Within GGA-PBEsol, adsorbed O* on the (0001) facet of hexagonal Ru in P6_3/mmc (one O atom for each 8.1 Å of step, bound in the fcc hollow formed by 2 terrace and 1 step-foot Ru atoms at the square-microfaceted close-packed A step, on a non-reconstructed (01-19) vicinal face whose terraces average 10.5 Å across and are bounded alternately by A and B steps) (remark: not checked against measurements; on a coarse k-mesh; may be a saddle) is found to have an energy relative to the most stable step site of 0.58 eV.